First-principles data

| crystal | symmetry | theory | result |
|---|---|---|---|
| triclinic HfGa5ZnN7(-321) | No. 1 | r²SCAN | specific surface energy 1.87 J/m² |
| FeNi7N | Pmma | r²SCAN | incompressibility 212 GPa |
| trigonal NbInBO3N(0001) | No. 143 | r²SCAN | specific surface energy 0.02 J/m² |
| triclinic PaAlBr6Cl2 | No. 1 | r²SCAN | formation enthalpy -1.59 eV/atom |